Simulation summary

Calculations on Sn at the Nb position in NbCrCN (R3m) (1-in-7 replacement) with r2SCAN+rVV10 yield a substitutional energy of 4.90 eV. Calculations on a neutral Sb-site vacancy in Zr5Sb3P (P6_3/mcm) (36-atom simulation cell) with r2SCAN+SOC yield a density of electronic states g(E) within roughly 0.4 eV on either side of the Fermi level of 0.537 states/eV per atom.